Compound  Symmetry  Case  Method  Remark  Result
Sn₃Ge₂  R-3m  -  rVV10  -  crystal density 6.429 g/cm3; mean nearest-neighbour distance 3.170 Å; a-axis lattice constant 3.374 Å; c-axis length 39.40 Å; mean Sn-site bond distance (CN = 12) 3.352 Å
Rb6BiAs  P4/mmm  -  GGA-PBEsol  -  atomic volume 40.5 Å^3/atom
Au₄HfS₄  I-42m  -  HSE  -  theoretical energy band gap 0.68 eV
La₂Sc₂PbSi  I4mm  in the unit cell of La₂Sc₂GeSi  r²SCAN  -  DOS within ~0.2 eV of E_F 1.137 states/eV per atom
In₃Se₂S  -  free-standing 2D crystal  GGA-PBEsol  doubtful  directionally averaged hole effective mass (harmonic mean) 7.722 mₑ
K2CaNI  P4/mmm  -  PET-MAD-S 1.6 (machine-learned potential)  -  minimum optical phonon frequency ω_min at the Γ point (imaginary modes negative) -63.94 cm⁻¹
Hf₃Si₃N₈  Pm  -  GGA-PBEsol  -  theoretical energy band gap 2.18 eV
Cu₄Zn₄AsP₃  P-43m  biaxially strained by -1.5% in the (001) plane  GGA-PBE  -  DOS within ~0.4 eV of E_F 0.090 states/eV per atom; half-trace of the in-plane stress tensor (compression negative) -1.361 GPa